Simulation summary

Y2TiNbGe2 (P-4m2, No. 115) by DFT (r2SCAN) => elastic constant (C11) 150 GPa, elastic constant (C12) 93.5 GPa, elastic constant (C13) 55.8 GPa, elastic constant (C33) 177 GPa, elastic constant (C44) 65.2 GPa, elastic constant (C66) 85.5 GPa
V7O13 (P1, No. 1) by r2SCAN+U => elastic constant (C44) 84.4 GPa, elastic constant (C55) 109 GPa, elastic constant (C66) 106 GPa, elastic constant (C14) 16.8 GPa, elastic constant (C15) -15.9 GPa, elastic constant (C16) 12.3 GPa
Ta3CSe3 (R-3, No. 148) by r2SCAN+rVV10 => elastic constant (C15) 4.8 GPa
Ni2O(SO4) (I41/amd, No. 141) by r2SCAN+U => elastic constant (C11) 230 GPa, elastic constant (C12) 114 GPa, elastic constant (C13) 100 GPa, elastic constant (C33) 196 GPa, elastic constant (C44) 74.9 GPa, elastic constant (C66) 62.4 GPa
AlSb2Te2BrCl4 (C2/c) by r2SCAN+rVV10 => elastic constant (C11) 42.7 GPa, elastic constant (C12) 10.1 GPa, elastic constant (C13) 11.5 GPa, elastic constant (C22) 48.1 GPa, elastic constant (C23) 22.4 GPa, elastic constant (C33) 32.5 GPa
La11V4O26 (P-1) by r2SCAN+U => elastic constant (C24) -7.0 GPa, elastic constant (C25) -1.2 GPa, elastic constant (C26) 1.2 GPa, elastic constant (C34) -10.9 GPa, elastic constant (C35) -1.7 GPa, elastic constant (C36) 10.2 GPa
Sr2CaPd2 (Immm, No. 71) by DFT (r2SCAN) => elastic constant (C44) 3.5 GPa, elastic constant (C55) 26.1 GPa, elastic constant (C66) 20.0 GPa
Mn14FeCo (P4/mmm, No. 123) by DFT (r2SCAN) => elastic constant (C11) 169 GPa, elastic constant (C12) -22.0 GPa, elastic constant (C13) 60.6 GPa, elastic constant (C33) 118 GPa, elastic constant (C44) 93.4 GPa, elastic constant (C66) 32.6 GPa
NiAs-type titanium arsenide by DFT (r2SCAN) => elastic constant (C11) 184 GPa, elastic constant (C12) 68.0 GPa, elastic constant (C13) 106 GPa, elastic constant (C33) 217 GPa, elastic constant (C44) 118 GPa
Na5Ho4Si4O16F (I-4) by DFT (r2SCAN) => elastic constant (C11) 192 GPa, elastic constant (C12) 88.2 GPa, elastic constant (C13) 76.5 GPa, elastic constant (C33) 228 GPa, elastic constant (C44) 57.0 GPa, elastic constant (C66) 51.9 GPa
CuNi9O10 (P-1) by r2SCAN+U => elastic constant (C45) -7.2 GPa, elastic constant (C46) 10.2 GPa, elastic constant (C56) -9.9 GPa
Ta5NbW4 (P4/mmm) by DFT (r2SCAN) => elastic constant (C11) 340 GPa, elastic constant (C12) 197 GPa, elastic constant (C13) 184 GPa, elastic constant (C33) 333 GPa, elastic constant (C44) 55.7 GPa, elastic constant (C66) 51.1 GPa
CaLaCuTe2Se (Cmcm, No. 63) by r2SCAN+rVV10 => elastic constant (C11) 91.1 GPa, elastic constant (C12) 33.9 GPa, elastic constant (C13) 24.0 GPa, elastic constant (C22) 75.6 GPa, elastic constant (C23) 34.8 GPa, elastic constant (C33) 80.1 GPa
Ni2MnS6 (C2/m, No. 12) by r2SCAN+rVV10 => elastic constant (C11) 31.4 GPa, elastic constant (C12) 15.4 GPa, elastic constant (C13) 19.0 GPa, elastic constant (C22) 166 GPa, elastic constant (C23) 41.6 GPa, elastic constant (C33) 150 GPa
Ba3In2O5Se (P4/mmm, No. 123) by DFT (r2SCAN) => elastic constant (C11) 156 GPa, elastic constant (C12) 91.1 GPa, elastic constant (C13) 46.8 GPa, elastic constant (C33) 93.3 GPa, elastic constant (C44) 31.0 GPa, elastic constant (C66) 63.8 GPa
CaPd5As2 (Immm) by DFT (r2SCAN) => elastic constant (C44) 17.2 GPa, elastic constant (C55) 36.3 GPa, elastic constant (C66) 35.8 GPa
BaZnIn (C2/m, No. 12) by DFT (r2SCAN) => elastic constant (C44) 17.5 GPa, elastic constant (C55) 11.9 GPa, elastic constant (C66) 16.3 GPa, elastic constant (C15) -3.8 GPa, elastic constant (C25) 3.4 GPa, elastic constant (C35) -14.4 GPa
SrNiAl4 (Pmma) by DFT (r2SCAN) => elastic constant (C44) 61.6 GPa, elastic constant (C55) 36.4 GPa, elastic constant (C66) 78.9 GPa
LaAu9Bi2 (R-3m, No. 166) by DFT (r2SCAN) => elastic constant (C11) 147 GPa, elastic constant (C12) 96.9 GPa, elastic constant (C13) 94.6 GPa, elastic constant (C33) 145 GPa, elastic constant (C44) 15.4 GPa, elastic constant (C14) 4.6 GPa
C11H13NO (P21, No. 4) by r2SCAN+rVV10 => elastic constant (C46) -0.4 GPa
Ba6IrAgAu2 (R3, No. 146) by DFT (r2SCAN) => elastic constant (C11) 30.5 GPa, elastic constant (C12) 15.2 GPa, elastic constant (C13) 14.5 GPa, elastic constant (C33) 29.2 GPa, elastic constant (C44) 11.1 GPa, elastic constant (C14) -0.8 GPa
cesium hexafluorogermanate (Fm-3m, No. 225) by DFT (r2SCAN) => elastic constant (C11) 27.5 GPa, elastic constant (C12) 14.2 GPa, elastic constant (C44) 7.1 GPa
La5Bi2O12 (C2/m, No. 12) by DFT (r2SCAN) => elastic constant (C46) 2.8 GPa
NiPt2Cu (P4/mmm, No. 123) by DFT (r2SCAN) => elastic constant (C11) 308 GPa, elastic constant (C12) 184 GPa, elastic constant (C13) 192 GPa, elastic constant (C33) 261 GPa, elastic constant (C44) 114 GPa, elastic constant (C66) 102 GPa
V2MoSiO6 (P1, No. 1) by r2SCAN+U => elastic constant (C45) -0.4 GPa, elastic constant (C46) -31.8 GPa, elastic constant (C56) 15.8 GPa
Y3PtZn3 (Imm2, No. 44) by DFT (r2SCAN) => elastic constant (C11) 84.1 GPa, elastic constant (C12) 54.8 GPa, elastic constant (C13) 55.4 GPa, elastic constant (C22) 115 GPa, elastic constant (C23) 64.3 GPa, elastic constant (C33) 117 GPa
CaCo2Mn4O12 (P1, No. 1) by r2SCAN+U+rVV10 => elastic constant (C45) 0.4 GPa, elastic constant (C46) 4.4 GPa, elastic constant (C56) -0.3 GPa
Mg4NiPd3 (R-3m, No. 166) by DFT (r2SCAN) (remark: elastically unstable) => elastic constant (C11) 165 GPa, elastic constant (C12) 81.9 GPa, elastic constant (C13) 59.8 GPa, elastic constant (C33) 187 GPa, elastic constant (C44) 16.8 GPa, elastic constant (C14) -33.5 GPa
Ba2Y3Te6 (C2/m, No. 12) by r2SCAN+rVV10 => elastic constant (C46) 12.5 GPa
TiIr4Zn2In (P4/mmm, No. 123) by DFT (r2SCAN) => elastic constant (C11) 374 GPa, elastic constant (C12) 128 GPa, elastic constant (C13) 188 GPa, elastic constant (C33) 306 GPa, elastic constant (C44) 125 GPa, elastic constant (C66) 77.5 GPa
Ni2PdPtGe2 (P4mm) by DFT (r2SCAN) => elastic constant (C11) 238 GPa, elastic constant (C12) 164 GPa, elastic constant (C13) 150 GPa, elastic constant (C33) 328 GPa, elastic constant (C44) 43.8 GPa, elastic constant (C66) 75.5 GPa
Sr2Ni3PtGe4 (P-4m2, No. 115) by DFT (r2SCAN) => elastic constant (C11) 158 GPa, elastic constant (C12) 41.2 GPa, elastic constant (C13) 82.0 GPa, elastic constant (C33) 141 GPa, elastic constant (C44) 60.2 GPa, elastic constant (C66) 21.5 GPa